{"formula": "wz-ZnO with Zr and compensating vacancies on 4.17% and 4.17% of the cation lattice sites, respectively", "case": "stress-free, Zn₄₄Zr₂O₄₈ SQS supercell, one configuration", "xc": "DFT-LDA", "remark": "not checked against measurements", "static permittivity perpendicular to c (at fixed strain)": 9.61, "static permittivity along c (at fixed strain)": 11.25}